DFT results

Ta/BP(110)
functional: DFT-r2SCAN
interfacial energy σ: 0.556 J m-2

Zn0.375Cd0.625Se/MgSe on MgSe(001)
functional: HSE06 with spin–orbit coupling
conduction band discontinuity ΔEc (positive if higher in MgSe): 1.05 eV
valence band discontinuity ΔEv (positive if higher in Zn0.375Cd0.625Se): 0.843 eV
calculated band gap of Zn0.375Cd0.625Se: 1.63 eV
calculated band gap of MgSe: 3.52 eV

LiNbO3(11−20)–Pd(111) interface
functional: r²SCAN+rVV10
remark: this method failed a lab check: a work of adhesion's change between two substrates
reversible work per unit area to separate the interface into two free surfaces: 1.07 J m-2
W_adh (upper limit 2 × metal surface energy): 1.07 J m-2
wetting angle θ: 116 deg

trigonal TiTe2(0001)/cubic BeTe(110) stack
functional: r²SCAN+rVV10
remark: this method failed a lab check: work of separation
work per unit area to separate the interface into two free surfaces: 0.221 J m-2

tetragonal Ba4Sb2O(001)/HfO2(010) [Pbca] stack
functional: r²SCAN+rVV10
work per unit area to separate the interface into two free surfaces: 1.02 J m-2
minimum atom–atom distance between film and substrate: 2.52 Å
interfacial dipole energy: -0.796 eV

P4/mmm TiAl(110) on Pm-3m SrTiO3(100)
functional: r²SCAN+rVV10 with HSE06 band edges
remark: this method failed a lab check: a barrier's change between two metals on one substrate
Schottky barrier Φn: 0.210 eV
Schottky barrier Φp: 3.13 eV

IrGe/AlAs(001)
functional: r²SCAN with HSE06 band edges
remark: this method failed a lab check: a barrier's change between two contacts on one III–V crystal; this method failed a lab check: a barrier's change between two nitrides or other such compounds on Si or Ge
Schottky barrier Φn: 0.994 eV
Schottky barrier Φp: 0.999 eV

Fddd Ag2SeO4(001) on P63/mmc LiO(0001)
functional: r²SCAN+rVV10 with HSE06 band edges
valence band discontinuity ΔEv (positive if higher in Ag2SeO4): -0.742 eV
conduction band discontinuity ΔEc (positive if higher in Ag2SeO4): -3.07 eV